Mg5HgO6 (#123) | PBEsol | elastic stiffness c33 180.5 GPa | elastic stiffness c44 70.76 GPa | Poisson's ratio ν_H in the Hill approximation 0.286 | longitudinal sound speed in the polycrystalline material 6.574 km s⁻¹ | polycrystalline transverse sound velocity 3.597 km s⁻¹ | θ_D^el 544.4 K
Al5P2As2Sb (#160) | PBEsol | elastic stiffness c33 142.3 GPa | elastic stiffness c44 33.49 GPa | Poisson's ratio ν_H in the Hill approximation 0.272 | empirical Vickers hardness estimate 5.856 GPa | longitudinal sound speed in the polycrystalline material 6.051 km s⁻¹ | polycrystalline transverse sound velocity 3.386 km s⁻¹
ZrNiAs (P63/mmc) | HSE06 | elastic stiffness c33 216.7 GPa | elastic stiffness c44 92.11 GPa | Poisson's ratio ν_H in the Hill approximation 0.284 | longitudinal sound speed in the polycrystalline material 5.947 km s⁻¹ | polycrystalline transverse sound velocity 3.263 km s⁻¹ | θ_D^el 431.8 K
ZrNbWN3 (#164) | PBEsol | elastic stiffness c33 572.9 GPa | elastic stiffness c44 116.3 GPa | Poisson's ratio ν_H in the Hill approximation 0.296 | longitudinal sound speed in the polycrystalline material 7.042 km s⁻¹ | polycrystalline transverse sound velocity 3.791 km s⁻¹ | θ_D^el 572.4 K